{"compound": "GdTa4O12", "space_group": "Pm", "method": "HSE06 hybrid DFT", "calculated minimum direct energy gap [eV]": 1.57}